Computed values

We ran RPBE on the (100) surface of cubic perovskite BaNbO3 in Pm-3m (slab: large) and found that its energy of adsorption of OH (GGA-RPBE) is -1.52 eV.